Computed values

HSE06 ΔSCF on r2SCAN geometries predicts that the phosphorus-lithium pair (P_N–Li_i) in hexagonal GaN (charge +1, atom: P with 4 Ga at 2.21 to 2.23 Å and 1 Li at 2.54 Å, part of the defect) (remark: such values missed their lab check, which had only other elements) has a P 2p XPS chemical shift vs. P on the Ga site (q = +2) of -5.76 eV.

DFT-r2SCAN gives an O atom (bonded to 1 In and 2 Ga; 3.98 Å from the defect) at interstitial H (charge -1; as a hydroxyl; nearest metals Ga at 2.4 Å, Ga at 2.7 Å, In at 2.8 Å, In at 3.0 Å and Ga at 3.1 Å) in amorphous In-Ga-Zn oxide (In:Ga:Zn = 1:4:1) (remark: not checked against measurements; a learned potential made the glass; metals trap two of the electrons, and in HSE06 such forms are almost never as stable as charge +1; without the cell's charged background, about 0.2 eV higher per unit of positive charge; with the core hole its sign may differ) an initial-state contribution to the O 1s binding energy shift from the average over O atoms in the defect-free film of -0.36 eV and an initial-state oxygen 1s core-electron binding energy minus that of the same atom without the defect of -0.50 eV.

PBEsol on r2SCAN geometries predicts that V substituted at the W position in non-crystalline W64B20N16 (arithmetic mean over sites) (remark: not checked against measurements; a learned potential made the glass; sites were chosen for an easy hop of the host's atom) has a binding energy of the solute–V_W pair at neighbouring sites (positive = bound) of -0.10 eV, a hopping barrier to a neighbouring vacant W site of 0.69 eV and a ΔE_a vs W self-diffusion, vacancy hop (barrier difference − binding) of 0.05 eV.

rev-vdW-DF2//r2SCAN+rVV10 gives the reaction O-Ti(NMe2)3* + O3 → O-Ti(NMe2)2(NMeCH2-OOOH)* (oxidant's insertion; following O-H* + Ti(NMe2)4 → O-Ti(NMe2)3* + HNMe2; the grafted Ti is bonded to one O of the surface) on anatase TiO2(001) ALD starting surface with 4.7 terminal hydroxyls (OH) per nm² (surface cell area 1.28 nm²) (remark: not checked against measurements; its electronic state is in doubt; one determinant describes ozone poorly; the starting surface has a lower form) an apparent activation energy (TS relative to the separated reactants) of -0.61 eV and a barrier for the reverse reaction of 1.50 eV.

HISS predicts that aluminum-site lead (Pb_Al) in alpha-Al2O3 (spin magnetic moments of 1 and 0 μB in charge states 0 and -1, respectively) has a generalized coordinate change ΔQ, charge states 0/-1 of 2.41 amu^½ Å and a maximum atomic displacement between charge states 0 and -1 of 0.14 Å.

DFT-r2SCAN gives platinum on a lattice site (Pt_Ge) in diamond-cubic Ge (at the experimental lattice parameters, charge state 0) (remark: the ground state's spin is unsure) a q_Bader(Ge) for one atom 2.4 Å from the defect center (lower of 2 distinct values at this distance) of 0.07 e, a q_Bader(Ge) at 2.4 Å from the defect centre (mean of 3 atoms, higher-valued of 2 distinct sets there) of 0.24 e, a Ge Bader charge (mean of 9 atoms, 3.9 Å from defect centre) of 0.00 e, a Ge Bader charge (mean of 3 atoms, 4.2 Å from defect centre) of -0.01 e and a q_Bader(Ge) for one atom 4.9 Å from the defect center of 0.00 e.

r2SCAN molecular dynamics gives one impact of a neutral 25 eV Cl atom on amorphous SiO2 with a free OH surface concentration of 1.4 × 10¹⁴ cm⁻² (incidence: normal, impact parameters: 0.34 Å (O, 0.6 Å deep) and 1.46 Å (Si, 1.2 Å deep), slab temperature: 0 K, depth origin: topmost host atom, positive downward) (remark: one trajectory, not a mean; a learned potential made the glass) a shortest projectile–atom distance in the 37.7 fs snapshot of 1.88 Å, a shortest projectile–atom distance in the 53.5 fs snapshot of 2.14 Å, a shortest projectile–atom distance in the 95.8 fs snapshot of 2.03 Å, a shortest projectile–atom distance in the 170 fs snapshot of 2.02 Å, a shortest projectile–atom distance in the 207.2 fs snapshot of 2.02 Å and a shortest projectile–atom distance in the 265.7 fs snapshot of 1.97 Å.

r2SCAN-D4//ωB97X-D3(BJ) predicts that the gas-phase reaction Ti(CH3)Cl3 + H2O2 → Ti(OOH)Cl3 + CH4 (remark: the same calculation in ωB97M-V missed its lab check on activation energies) has a ΔH‡ (298 K, singlet path, vs. separated reactants) of 1.8 kJ/mol.

optB88-vdW//rev-vdW-DF2 predicts that Ti(CH3)2/C54-TiSi2(131) (Si/Ti-terminated, axis convention a < b < c) (remark: the same calculation in rev-vdW-DF2 missed its lab check) has a formation energy w.r.t. Ti(s) + CH4(g) + H2(g) of -0.85 eV.

r2SCAN+rVV10 gives the reaction O-H* + ZnEt2 → O-ZnEt* + C2H6 (first ligand exchange) on OH/H-terminated AlN(10-10) (one OH per surface Al, one H per surface N) (0.93 nm² surface cell) a top of the slab's occupied states referenced to vacuum before the step of -6.95 eV, an E_LUMO − E_vac of the slab before reaction of -1.86 eV and a surface-normal dipole of the simulation cell at the TS minus that of the surface before reaction (positive outwards) of -0.05 e Å.

DFT-r2SCAN gives a Zn atom (bonded to 4 O; 3.83 Å from the defect) at an O vacancy holding one H (charge +1; as H on metal; the missing O was bonded to 2 Ga and 1 Zn; nearest metals Ga at 1.8 Å, Ga at 1.8 Å, Zn at 2.6 Å, Zn at 3.2 Å and Ga at 3.4 Å) in amorphous 1:3:6 indium-gallium-zinc oxide (remark: such values missed their lab check; a learned potential made the glass) a ⁶⁷Zn C_Q of 12.0 MHz and an asymmetry parameter η of the electric field gradient tensor of 0.89.

r2SCAN+rVV10 gives the reaction Si-Si + HCl → Si-Cl + H-Si of one molecule with one Si-Si bond in a-SiO_x with x = 1.75 (simulation cell: Si40O70) (one 2.3 Å bond picked to give a low product, attacked Si with 3 O + 1 Si and leaving Si with 3 O + 1 Si at 110°/110°/111° to the bond) (remark: the glass is a bond-switching model; other bonds change too; the highest of 2 saddles) a ΔZPE‡ relative to the separated gas molecule and glass host of 0.05 eV.

TASK gives substitutional C on the O site near the a-SiO2/a-InGaZnO4 interface, model 2 (in the amorphous InGaZnO4, 3.4 Å away from interface 2) (remark: one site in one model; includes a wider rearrangement of the stack; an unsure charge correction; its depth differs with its charge; the same calculation in HSE06 missed its lab check) a +6/+4 CTL referenced to the VBM of amorphous InGaZnO4 of 1.38 eV.

r2SCAN ΔSCF on r2SCAN+rVV10 geometries predicts that a surface N atom (bonded to 3 Si; 2.0 Å below the adsorbate-free surface's top heavy atom; N-Si 1.72 to 1.75 Å) beside reacted SiH4 (split into SiH3 (on N) and H (on Si)) on bare (10-10) face of beta-Si3N4 (adsorbed at a surface density of 0.76 × 10¹⁴ per cm²) (remark: its lab check passed, but had no case like this; other products may be lower) has a N 1s BE (vs. E_vac of the adsorbate-free surface, one-point calibration to experiment) of 402.77 eV, a nitrogen 1s core-electron binding energy shift (ΔCEBE) from the same level in the substrate of -0.74 eV, a ΔBE_initial(N 1s) vs. substrate peak of -0.70 eV and a ΔBE_final(N 1s) vs. substrate peak of -0.04 eV.

DFT-r2SCAN gives an O atom (bonded to 1 In and 3 Zn; 3.29 Å from the defect) at an O vacancy (charge 0; the missing O was bonded to 1 In and 3 Zn; nearest metals Zn at 1.7 Å, Zn at 1.7 Å, Zn at 1.7 Å, In at 2.5 Å and In at 3.4 Å) in indium zinc oxide (amorphous, 1 In per 5 Zn) (remark: such values missed their lab check; a learned potential made the glass) a nuclear quadrupole coupling constant C_Q of ¹⁷O of 2.47 MHz and an asymmetry parameter η of the electric field gradient tensor of 0.47.

TASK predicts that O_i near the interfaces of the Hf0.5Zr0.5O2/SiO2/Si(001) stack (1.5 Å into the amorphous SiO2 from interface 3, the second interface of SiO2 with Hf0.5Zr0.5O2, bonded to 1 O + 1 Si at charge 0, bonded to 2 Si at charge -2) (remark: one site in one model; not converged with the cell's size; the same calculation in HSE06 missed its lab check) has a defect effective U parameter centered on charge state -1 of -0.22 eV.

r2SCAN+rVV10 predicts that a free-standing (010) film of 6 cation layers cut from monoclinic (P21/c) ZrO2 (with 2 H2O taken up on each face per 27 Å² cell) (remark: the same calculation in HSE06 missed its lab check; sensitive to the arrangement of H; the k-mesh can miss a band edge) has a bulk-referenced ionization potential (average of the two surfaces) of 6.07 eV.

harmonic transition-state theory on RPBE//rev-vdW-DF2 gives the bond-breaking step N2H4* → NH2NH* + hydrogen adatom on ruthenium (0001) with a preadsorbed C2H5 density of 5.9 nm⁻² (1.02 nm² surface supercell) a log10 of the reverse reaction rate per site in s⁻¹ at unit coverages and 300 °C of 1.3.

RPBE gives Ru_ML/Pt(111) (pseudomorphic) (remark: the added element's arrangement is assumed) an E_vac − E_F of 5.05 eV.

optB88-vdW//rev-vdW-DF2 predicts that *CH3CCH2N(CH3)CH3 → *N(CH3)2 + *CH3CCH2 on the Al-terminated (100) facet of NiAl (remark: not checked against measurements) has an energy change of the surface reaction, each species adsorbed on its own of -0.71 eV.

rev-vdW-DF2//r2SCAN+rVV10 gives BCl3 on bare silicon(111), (2×2) with adatoms and rest atoms (adsorbed as the whole molecule, 0.65 per square nanometre) (remark: the same calculation in r2SCAN+rVV10 missed its lab check; at best metastable, as a reacted form is lower in r2SCAN+rVV10) an E_ad (negative values indicate attraction to the surface) of -1.36 eV.

DD-r2SCAN predicts that the carbon-vacancy pair (C_O–V_O) in monoclinic HfO2 in No. 14 (at O sites with 4 Hf neighbors (average 2.20 Å) and 3 Hf neighbors (average 2.08 Å), spin moment 1 μB in the +3 charge state and 0 μB in the +2 charge state, with the +3 charge state in a metastable structure) (remark: it has rearranged away from the named sites; one charge is never the lowest (negative U)) has a charge-state transition level (+2/+3) referenced to the VBM of 2.53 eV and a charge-state transition level (+2/+3) under the CBM of 4.06 eV.

r2SCAN ΔSCF on HSE06 geometries gives a Hf atom (bonded to 5 O at 1.95 to 2.16 Å and 1 H at 2.04 Å; bonded to the added H; 0.6 Å into the amorphous HfO2 from the interface) at an O vacancy with added H (charge -1; 1.5 Å into the amorphous HfO2 from the interface) in a stack of amorphous HfO2 on amorphous SiO2 (remark: atoms' shifts narrowly missed their lab check; one small model of the interface; the frozen core made Hf's shifts 21% too large in test molecules) a XPS binding-energy shift of Hf 4f from the same atom's defect-free value of -0.21 eV.

r2SCAN + T-matrix and Boltzmann transport gives antimony-site sulfur (S_Sb) in GaSb-I (q = +1, n_def = 1 × 10²⁰ cm⁻³, no scattering by free carriers) (remark: this method missed its lab check on dopants that give free carriers) an average phonon-defect scattering rate at 0.5 THz due to the mass difference only of 0.029 ns⁻¹, an average phonon-defect scattering rate at 1 THz due to the mass difference only of 0.52 ns⁻¹, an average phonon-defect scattering rate at 1.5 THz due to the mass difference only of 5.0 ns⁻¹, an average phonon-defect scattering rate at 2 THz due to the mass difference only of 24 ns⁻¹ and an average phonon-defect scattering rate at 3 THz due to the mass difference only of 12 ns⁻¹.

r2SCAN on HSE06 geometries gives Ti on Ga's site next to Zn on Ga's site in β-Ga2O3 in C2/m (charge +1, spin 1/2, on the Ga site with 4 O at a mean 1.84 Å and the Ga site with 6 O at a mean 2.00 Å, about C1 symmetry, nucleus: O with 2 Ga at 1.91 to 2.04 Å and 1 Zn at 1.99 Å, with the most spin) (remark: in a test radical the isotropic part was over 25% off the all-electron value) an isotropic hyperfine interaction with the oxygen-17 nucleus of -96.1 MHz and a ¹⁷O dipolar hyperfine coupling T (A∥ = a_iso + 2T) of -98.3 MHz.

r2SCAN on r2SCAN+rVV10 geometries predicts that an N atom (bonded to 2 C and Zr; N-C 1.45 to 1.46 Å, N-Zr 2.08 Å) of intact adsorbed Zr(NEtMe)4 on bare Cu(111) (coverage 0.67 per nm²) has a ground-state QTAIM charge of N of -1.26 e.

DFT-r2SCAN predicts that an O atom (bonded to 1 In and 2 Ga; 3.82 Å from the defect) at interstitial H (charge -1; as a hydroxyl; nearest metals Zn at 2.4 Å, Ga at 2.4 Å, Ga at 2.5 Å, Ga at 2.7 Å and In at 2.9 Å) in amorphous 3:2:1 indium-gallium-zinc oxide (remark: such values missed their lab check; a learned potential made the glass; metals trap two of the electrons, and in HSE06 such forms are almost never as stable as charge +1; includes a lasting rearrangement of the glass) has a nuclear quadrupole coupling constant C_Q of ¹⁷O of 5.48 MHz and an asymmetry parameter η of the electric field gradient tensor of 0.39.

RPBE//rev-vdW-DF2 gives the reaction 11/8 Mo5Si3(s) + MoO2Cl2(g) → 21/8 Mo3Si(s) + SiO2(s) + 1/2 SiCl4(g) (remark: this method missed its lab check, putting depositions too far uphill) a reaction energy (electronic) of -2.76 eV, a Gibbs free energy change at 200 °C for gaseous reactants and products each at 1 bar of -2.00 eV, a Gibbs free energy change at 300 °C for gaseous reactants and products each at 1 bar of -1.85 eV and a Gibbs free energy change at 400 °C for gaseous reactants and products each at 1 bar of -1.71 eV.

DFT-HSE06 gives an interstitial H atom near the interface of a Si3N4 layer on Si(001) (1.5 Å deep into amorphous Si3N4 (interface 2), Q = +1 bonded to 1 N, Q = -1 bonded to 1 Si, Fermi level at the Si valence band maximum, with respect to H2 molecules) (remark: one site in one model; not checked against measurements) a ΔE_f, charge state +1 of -1.21 eV.

PBE0-D3(BJ)//ωB97X-D3(BJ) gives an intermediate in the gas-phase ligand-exchange reaction WBr5 + AlCl3 → WBr4Cl + AlBrCl2 (doublet (S = 1/2), with the breaking bond not yet broken and the forming bond already formed) (remark: not checked against measurements; strong spin-orbit coupling is left out) a ΔH(298 K) relative to separated reactants of -105.8 kJ/mol.

DFT-r2SCAN gives vacancy-mediated iron diffusion on the indium sublattice in zinc-blende InP in No. 216 (path: the lowest for long-range travel, charge -3) a migration energy ΔE_m of 1.52 eV.

r2SCAN+rVV10 on r2SCAN geometries predicts that interstitial Co in amorphous Al3O3N (ε_F = E_g/2, referenced to the VBM) (remark: not checked against measurements; a learned potential made the glass) has a ground-state charge state of 1 e.